First-principles data

At the HSE level, HfPb2O4 (space group P4_2/mbc) shows a calculated minimum direct energy gap of 3.42 eV, a calculated band gap in the presence of spin-orbit coupling of 3.24 eV, a ρ of 8.55 g cm⁻³ and an energy above the lowest-energy combination of other phases of 6 meV per atom.